clean Cu(111), reaction Hf(OiPr)4 → C12H27HfO4* + H* (by C-H scission; Hf(OiPr)4 = tetraisopropoxohafnium) at a full inhibitor layer of aniline (bound by aniline → C6H6N* + ½ H2; 5.4 per nm²), supercell area 1.48 nm², p_gas = 10 Pa
functional: transition-state theory on optB88-vdW//r²SCAN+rVV10
remark: not checked against measurements; a higher saddle may lie on the way; a surface atom is drawn up, over an unknown barrier; an unconfirmed saddle; assumes that the H is carried off; the inhibitors move aside, over an unknown barrier; with estimated vibrations
lg(r_net / s⁻¹) per site, competing pathways excluded, T = 150 °C: -17.7
lg(r_net / s⁻¹) per site, competing pathways excluded, T = 250 °C: -15.0
lg(r_net / s⁻¹) per site, competing pathways excluded, T = 350 °C: -13.1

amorphous HfO2 with 6.7 OH per nm² on which Mo(cht)(CO)3 has adsorbed as Mo(cht)(CO)2* with release of CO, reaction Mo(cht)(CO)2* + H2 → Mo(cht)(CO)(H2)* + CO (with further changes of bonds), supercell area 1.19 nm², p_gas = 10 Pa
functional: transition-state theory on ωB97M-V//r²SCAN+rVV10
remark: not checked against measurements; a higher saddle may lie on the way; a lower path may exist; one patch of a glass that a learned potential made; other bonds change too; the precursor's own reaction is doubtful; the reference surface relaxed to a lower form; the surface rearranged as it relaxed; with estimated vibrations
lg(r_net / s⁻¹) per site, competing pathways excluded, T = 150 °C: -23.9
lg(r_net / s⁻¹) per site, competing pathways excluded, T = 250 °C: -18.8
lg(r_net / s⁻¹) per site, competing pathways excluded, T = 350 °C: -15.2
lg(r_net / s⁻¹) per site, competing pathways excluded, T = 450 °C: -12.7